{"compound": "the gas-phase reaction W(C6H6)2 → W(C6H6) + C6H6", "method": "a collision-limit estimate on CCSD(T)//PBE0-D3(BJ)", "remark": "not checked against measurements; a ground state's spin is unsure", "log10 of an upper bound on the high-pressure rate constant in s⁻¹ (200 °C)": -24.4, "log10 of an upper bound on the high-pressure rate constant in s⁻¹ (300 °C)": -16.7, "log10 of an upper bound on the high-pressure rate constant in s⁻¹ (400 °C)": -11.3}
{"compound": "gas-phase reaction Fe(chd)(CO)3 → Fe(CO)3 + chd", "system": "chd: 1,3-cyclohexadiene", "method": "a collision-limit estimate on r2SCAN-D4//PBE0-D3(BJ)", "remark": "not checked against measurements", "log10 of an upper bound on the high-pressure rate constant in s⁻¹ (200 °C)": -7.7, "log10 of an upper bound on the high-pressure rate constant in s⁻¹ (300 °C)": -2.6, "log10 of an upper bound on the high-pressure rate constant in s⁻¹ (400 °C)": 1.0}
{"compound": "gas-phase reaction LaCp3(NH3) → LaCp3 + NH3", "method": "a collision-limit estimate on CCSD(T)//PBE0-D3(BJ)", "remark": "not checked against measurements", "log10 of an upper bound on the high-pressure rate constant in s⁻¹ (200 °C)": 8.3, "log10 of an upper bound on the high-pressure rate constant in s⁻¹ (300 °C)": 9.8, "log10 of an upper bound on the high-pressure rate constant in s⁻¹ (400 °C)": 10.8}
{"compound": "gas-phase reaction [Mo(OMe)5]2 → 2 Mo(OMe)5", "method": "a collision-limit estimate on ωB97M-V//PBE0-D3(BJ)", "remark": "not checked against measurements; spin-contaminated; a ground state's spin is unsure", "log10 of an upper bound on the high-pressure rate constant in s⁻¹ (200 °C)": 7.1, "log10 of an upper bound on the high-pressure rate constant in s⁻¹ (300 °C)": 9.7, "log10 of an upper bound on the high-pressure rate constant in s⁻¹ (400 °C)": 11.5}
{"compound": "gas-phase reaction TiCl2(NH2)2 → TiCl(NH2)2 + Cl", "method": "a collision-limit estimate on r2SCAN-D4//PBE0-D3(BJ)", "remark": "not checked against measurements", "log10 of an upper bound on the high-pressure rate constant in s⁻¹ (200 °C)": -31.1, "log10 of an upper bound on the high-pressure rate constant in s⁻¹ (300 °C)": -22.8, "log10 of an upper bound on the high-pressure rate constant in s⁻¹ (400 °C)": -16.9}
{"compound": "the gas-phase reaction LaCl2(NHMe) → LaCl2 + NHMe", "method": "a collision-limit estimate on ωB97M(2)//PBE0-D3(BJ)", "remark": "not checked against measurements", "log10 of an upper bound on the high-pressure rate constant in s⁻¹ (200 °C)": -24.4, "log10 of an upper bound on the high-pressure rate constant in s⁻¹ (300 °C)": -16.9, "log10 of an upper bound on the high-pressure rate constant in s⁻¹ (400 °C)": -11.7}
{"compound": "the gas-phase reaction In(OMe)3 → In(OMe)2 + OMe", "method": "a collision-limit estimate on r2SCAN-D4//PBE0-D3(BJ)", "remark": "not checked against measurements", "log10 of an upper bound on the high-pressure rate constant in s⁻¹ (200 °C)": -8.1, "log10 of an upper bound on the high-pressure rate constant in s⁻¹ (300 °C)": -3.4, "log10 of an upper bound on the high-pressure rate constant in s⁻¹ (400 °C)": -0.1}
{"compound": "gas-phase reaction Ca(iPr-amd)2 → Ca(iPr-amd) + iPr-amd", "system": "iPr-amd: N,N'-diisopropylacetamidinato", "method": "a collision-limit estimate on ωB97M(2)//PBE0-D3(BJ)", "remark": "not checked against measurements", "log10 of an upper bound on the high-pressure rate constant in s⁻¹ (200 °C)": -26.4, "log10 of an upper bound on the high-pressure rate constant in s⁻¹ (300 °C)": -18.2, "log10 of an upper bound on the high-pressure rate constant in s⁻¹ (400 °C)": -12.4}
{"compound": "gas-phase reaction Mo(OH)5 → Mo(OH)4 + OH", "method": "a collision-limit estimate on r2SCAN-D4//PBE0-D3(BJ)", "remark": "not checked against measurements", "log10 of an upper bound on the high-pressure rate constant in s⁻¹ (200 °C)": -22.1, "log10 of an upper bound on the high-pressure rate constant in s⁻¹ (300 °C)": -15.0, "log10 of an upper bound on the high-pressure rate constant in s⁻¹ (400 °C)": -10.0}
{"compound": "gas-phase reaction AuF → Au + F", "method": "a collision-limit estimate on ωB97M(2)//PBE0-D3(BJ)", "remark": "not checked against measurements", "log10 of an upper bound on the high-pressure rate constant in s⁻¹ (200 °C)": -17.4, "log10 of an upper bound on the high-pressure rate constant in s⁻¹ (300 °C)": -11.8, "log10 of an upper bound on the high-pressure rate constant in s⁻¹ (400 °C)": -7.8}
{"compound": "gas-phase reaction V(SiH3)Cl3 → VCl3 + SiH3", "method": "a collision-limit estimate on ωB97M(2)//PBE0-D3(BJ)", "remark": "not checked against measurements", "log10 of an upper bound on the high-pressure rate constant in s⁻¹ (200 °C)": 0.4, "log10 of an upper bound on the high-pressure rate constant in s⁻¹ (300 °C)": 3.4, "log10 of an upper bound on the high-pressure rate constant in s⁻¹ (400 °C)": 5.5}
{"compound": "the gas-phase reaction Zr(NMe2)2(OH)2 → Zr(NMe2)(OH)2 + NMe2", "method": "a collision-limit estimate on ωB97M(2)//PBE0-D3(BJ)", "remark": "not checked against measurements", "log10 of an upper bound on the high-pressure rate constant in s⁻¹ (200 °C)": -20.6, "log10 of an upper bound on the high-pressure rate constant in s⁻¹ (300 °C)": -13.8, "log10 of an upper bound on the high-pressure rate constant in s⁻¹ (400 °C)": -9.0}
{"compound": "gas-phase reaction InMe(OMe)2 → In(OMe)2 + Me", "method": "a collision-limit estimate on ωB97M-V//PBE0-D3(BJ)", "remark": "not checked against measurements", "log10 of an upper bound on the high-pressure rate constant in s⁻¹ (200 °C)": -11.7, "log10 of an upper bound on the high-pressure rate constant in s⁻¹ (300 °C)": -6.6, "log10 of an upper bound on the high-pressure rate constant in s⁻¹ (400 °C)": -3.1}
{"compound": "gas-phase reaction AsH2Me → AsH2 + Me", "method": "a collision-limit estimate on ωB97M(2)//PBE0-D3(BJ)", "remark": "not checked against measurements", "log10 of an upper bound on the high-pressure rate constant in s⁻¹ (200 °C)": -11.9, "log10 of an upper bound on the high-pressure rate constant in s⁻¹ (300 °C)": -6.7, "log10 of an upper bound on the high-pressure rate constant in s⁻¹ (400 °C)": -3.1}
{"compound": "gas-phase reaction RuCpEt(CO)2 → RuCpEt(CO) + CO", "method": "a collision-limit estimate on r2SCAN-D4//PBE0-D3(BJ)", "remark": "not checked against measurements", "log10 of an upper bound on the high-pressure rate constant in s⁻¹ (200 °C)": -1.4, "log10 of an upper bound on the high-pressure rate constant in s⁻¹ (300 °C)": 2.0, "log10 of an upper bound on the high-pressure rate constant in s⁻¹ (400 °C)": 4.3}
{"compound": "gas-phase reaction Zn(acnac)2 → Zn(acnac) + acnac", "system": "acnac: 4-methylamino-3-penten-2-onato", "method": "a collision-limit estimate on ωB97M(2)//PBE0-D3(BJ)", "remark": "not checked against measurements", "log10 of an upper bound on the high-pressure rate constant in s⁻¹ (200 °C)": -24.8, "log10 of an upper bound on the high-pressure rate constant in s⁻¹ (300 °C)": -16.8, "log10 of an upper bound on the high-pressure rate constant in s⁻¹ (400 °C)": -11.2}
{"compound": "gas-phase reaction [GaMe2(OMe)]2 → 2 GaMe2(OMe)", "method": "a collision-limit estimate on r2SCAN-D4//PBE0-D3(BJ)", "remark": "not checked against measurements", "log10 of an upper bound on the high-pressure rate constant in s⁻¹ (200 °C)": -0.4, "log10 of an upper bound on the high-pressure rate constant in s⁻¹ (300 °C)": 3.1, "log10 of an upper bound on the high-pressure rate constant in s⁻¹ (400 °C)": 5.5}
{"compound": "gas-phase reaction BCpMe2 → BMe2 + Cp", "method": "a collision-limit estimate on r2SCAN-D4//PBE0-D3(BJ)", "remark": "not checked against measurements", "log10 of an upper bound on the high-pressure rate constant in s⁻¹ (200 °C)": -16.7, "log10 of an upper bound on the high-pressure rate constant in s⁻¹ (300 °C)": -10.3, "log10 of an upper bound on the high-pressure rate constant in s⁻¹ (400 °C)": -5.9}
{"compound": "gas-phase reaction InCl(NH2)2 → InCl(NH2) + NH2", "method": "a collision-limit estimate on ωB97M-V//PBE0-D3(BJ)", "remark": "not checked against measurements", "log10 of an upper bound on the high-pressure rate constant in s⁻¹ (200 °C)": -14.3, "log10 of an upper bound on the high-pressure rate constant in s⁻¹ (300 °C)": -8.6, "log10 of an upper bound on the high-pressure rate constant in s⁻¹ (400 °C)": -4.6}
{"compound": "gas-phase reaction IrCp(CO)2 → IrCp(CO) + CO", "method": "a collision-limit estimate on PBE0-D3(BJ)", "remark": "not checked against measurements; a ground state's spin is unsure", "log10 of an upper bound on the high-pressure rate constant in s⁻¹ (200 °C)": -14.3, "log10 of an upper bound on the high-pressure rate constant in s⁻¹ (300 °C)": -8.6, "log10 of an upper bound on the high-pressure rate constant in s⁻¹ (400 °C)": -4.5}
{"compound": "gas-phase reaction Hf(NMe2) → Hf + NMe2", "method": "a collision-limit estimate on PBE0-D3(BJ)", "remark": "not checked against measurements; spin-orbit coupling is treated only roughly", "log10 of an upper bound on the high-pressure rate constant in s⁻¹ (200 °C)": -20.6, "log10 of an upper bound on the high-pressure rate constant in s⁻¹ (300 °C)": -14.1, "log10 of an upper bound on the high-pressure rate constant in s⁻¹ (400 °C)": -9.6}
{"compound": "the gas-phase reaction Y(hfac)3 → Y(hfac)2 + hfac", "system": "hfac: hexafluoroacetylacetonato", "method": "a collision-limit estimate on r2SCAN-D4//PBE0-D3(BJ)", "remark": "not checked against measurements", "log10 of an upper bound on the high-pressure rate constant in s⁻¹ (200 °C)": -28.5, "log10 of an upper bound on the high-pressure rate constant in s⁻¹ (300 °C)": -19.8, "log10 of an upper bound on the high-pressure rate constant in s⁻¹ (400 °C)": -13.6}
{"compound": "the gas-phase reaction SnCl2(AsH3) → SnCl2 + AsH3", "method": "a collision-limit estimate on ωB97M(2)//PBE0-D3(BJ)", "remark": "not checked against measurements", "log10 of an upper bound on the high-pressure rate constant in s⁻¹ (200 °C)": 12.9}
{"compound": "gas-phase reaction SnMe3(OEt) → SnMe2(OEt) + Me", "method": "a collision-limit estimate on ωB97M-V//PBE0-D3(BJ)", "remark": "not checked against measurements", "log10 of an upper bound on the high-pressure rate constant in s⁻¹ (200 °C)": -13.5, "log10 of an upper bound on the high-pressure rate constant in s⁻¹ (300 °C)": -7.9, "log10 of an upper bound on the high-pressure rate constant in s⁻¹ (400 °C)": -4.0}